Simulation summary

## CuPt-ordered GaAlAs2 (R3m), -1.5% uniaxial strain along [1-100]
DFT-PBE results
frequency of the lowest Γ-point optical mode (negative values denote imaginary frequencies): 64.52 cm^-1

## tetragonal MnFeSb (P4/nmm), on the lattice of MnFeAs
DFT-PBE results
theoretical band gap: 0.00 eV